First-principles data

Crystal & Symmetry & Method & Result \\
\hline
LaAlH6 & R-3m & r²SCAN & cell volume per atom 10 A^3/atom \\
CsAlTiO4 & Pna21 & r²SCAN & total magnetic moment per atom 0.0 Bohr magnetons per atom \\
Ag$_{3}$B$_{6}$O$_{10}$I & R3m, no. 160 & r²SCAN & E$_{f}$ -2.0 eV per atom \\
Ba$_{3}$BO$_{3}$P & P6$_{3}$/mmc, no. 194 & r²SCAN with independent particles and G0W0's gap, at long wavelengths & static birefringence Δn (IPA) 0.019; long-wavelength refractive index (IPA) 2.11 \\